Simulation summary

r²SCAN ΔSCF on r²SCAN+rVV10 geometries gives a surface O atom (bonded to H and Zn, and to Sn of the adsorbate; 0.7 Å above the adsorbate-free surface's top heavy atom) beside the adsorbed product of the step O-H* + SnI4 → O-SnI3* + HI on (0001)-oriented wurtzite-phase ZnO, surface-hydroxylated to 5.6 bridging OH groups/nm² (coverage 0.92 × 10¹⁴ cm⁻²) (remark: its lab check passed, but had no case like this; the slab has an unscreened polarization field; the product may have lower forms) a final-state (screening) part of the O 1s shift (relative to the substrate's own line) of 0.74 eV.